When Si6C3Sn2Ge [Fmm2] is calculated with DFT-r2SCAN, the average bond length from Ge to its 2 closest atoms is 2.028 Å.